Simulation summary

Sc3Pt (space group Cmcm) / r2SCAN meta-GGA / magnetisation: 0.19 T / spin polarisation at Fermi level: 19 %
K2TlPuBr6 (space group P21/c) / r2SCAN+U / magnetisation: 0.16 T
Mn2FeCo2IrAl2 (space group P-4m2) / r2SCAN meta-GGA / magnetisation: 0.82 T / spin polarisation at Fermi level: 95 %
Y5PtCu2 (space group I4/mcm) / r2SCAN meta-GGA / magnetisation: 0.099 T / spin polarisation at Fermi level: 18 %
Ba3Mg2In2 (space group Pbcm) / r2SCAN meta-GGA / magnetisation: 0.00 T / spin polarisation at Fermi level: 90 %
PuIClF (space group R3m) / r2SCAN+rVV10 / magnetisation: 0.56 T
Ba3Cr2SbO9 (space group Ama2) / r2SCAN+U / magnetisation: 0.29 T
ScMgSn (space group Pnma) / r2SCAN meta-GGA / magnetisation: 0.074 T / spin polarisation at Fermi level: 12 %
Y6PdGe2 (space group P-62m) / r2SCAN meta-GGA / magnetisation: 0.15 T / spin polarisation at Fermi level: 80 %
Ce2PaO4Se (space group P4/mmm) / r2SCAN+U / magnetisation: 0.25 T / spin polarisation at Fermi level: 100 %
Mg2Co5Ge4 (space group Fmmm) / r2SCAN meta-GGA / magnetisation: 0.070 T / spin polarisation at Fermi level: -47 %
Ir2NiGa (space group Fm-3m) / r2SCAN meta-GGA / magnetisation: 0.43 T / spin polarisation at Fermi level: -64 %